Simulation summary

| formula | space group | method | enthalpy of mixing ΔH<sub>mix</sub> from the R-3 end members ZnTiO<sub>3</sub> and MgTiO<sub>3</sub> [meV/atom] |
|---|---|---|---|
| MgZnTi2O6 | R3 | vdW-DF3-opt1 | -2.383 |